First-principles data

amorphous Al2O3 film with W(110) top and bottom electrodes and 6.2 × 10¹⁴ cm⁻² of extra oxygen, O atom (bonded to 2 Al at 1.84 to 1.88 Å and 2 W at 2.14 to 2.23 Å; 2.8 Å from the defect's centre; 1.7 Å into the amorphous Al2O3 from the electrode's outer plane) at H on O's site (1.5 Å into the amorphous Al2O3 from the electrode's outer plane) in a stack by PBEsol ΔSCF on r2SCAN geometries (remark: atoms' shifts narrowly missed their lab check; one small model of the interface; the stack has a lower, rebuilt form; includes a wider rearrangement of the stack; atoms move off their sites; the shift's zero is unsure by a few tenths of an eV) → O 1s BE shift (reference: mean peak position in defect-free amorphous Al2O3, 3–5.5 Å from the metal) -0.46 eV, O 1s binding energy shift due to initial-state effects, taking as reference the mean line 3 to 5.5 Å from the metal in the defect-free amorphous Al2O3 layer 0.72 eV, final-state component of the O 1s CLS vs. the mean line in defect-free a-Al2O3 at 3–5.5 Å from the metal -1.18 eV
amorphous InGaZnO4 with 6.9 OH/nm², band of the Al-Cl stretch of Cl bonded to Al (mixed with the Zn-O stretch of O bonded to Al and two Zn; one mode per cell) at the reacting site after the step O-H* + O-AlCl2* → (O)2AlCl* + HCl (earlier: AlCl3 monomer binds at O-H and loses Cl as HCl), 1.2 nm² surface cell by r2SCAN+rVV10 (remark: such values missed their lab check in r2SCAN+rVV10; one small patch, and a learned potential made the glass; other bonds also changed, which the equation doesn't show; the product may have lower forms; less sure, as it couples to atoms that were held) → harmonic wavenumber 447 1/cm, harmonic frequency of the deuterated isotopologue (D replacing H) 445 1/cm